{"compound": "SrNiTeO6", "space_group": "P312", "system": "+3.6% biaxial strain in the (0001) plane", "method": "GGA-PBEsol", "lowest Γ-point phonon frequency excluding acoustic modes (imaginary reported as negative) [cm⁻¹]": 120.9}
{"compound": "Ti2BaCaO6", "space_group": "#38", "method": "DFT-LDA", "lowest Γ-point phonon frequency excluding acoustic modes (imaginary reported as negative) [cm⁻¹]": 110.8}
{"compound": "ScGeSe3", "space_group": "Cmc21", "system": "-0.5% biaxial strain in the (010) plane", "method": "r2SCAN+rVV10", "lowest Γ-point phonon frequency excluding acoustic modes (imaginary reported as negative) [cm⁻¹]": 19.73}
{"compound": "Cr3Si", "space_group": "#225", "method": "DFT-LDA", "remark": "doubtful", "lowest Γ-point phonon frequency excluding acoustic modes (imaginary reported as negative) [cm⁻¹]": 171.6}
{"compound": "PbSnGe4S2Te4", "space_group": "#8", "system": "(001)-plane biaxial strain: +1.5%", "method": "r²SCAN", "lowest Γ-point phonon frequency excluding acoustic modes (imaginary reported as negative) [cm⁻¹]": 37.43}
{"compound": "GaIr2Sc", "space_group": "#225", "system": "(110)-plane biaxial strain: +2%", "method": "DFT-LDA", "lowest Γ-point phonon frequency excluding acoustic modes (imaginary reported as negative) [cm⁻¹]": 146.2}
{"compound": "SbSeCl", "space_group": "#11", "method": "SevenNet-0+D3(BJ) (machine-learned potential)", "lowest Γ-point phonon frequency excluding acoustic modes (imaginary reported as negative) [cm⁻¹]": 24.06}
{"compound": "AgCuSb2", "space_group": "Amm2", "method": "GGA-PBEsol", "lowest Γ-point phonon frequency excluding acoustic modes (imaginary reported as negative) [cm⁻¹]": 64.70, "electron-phonon coupling strength λ": 0.408, "electron mean free path λ (300 K) [nm]": 10.62}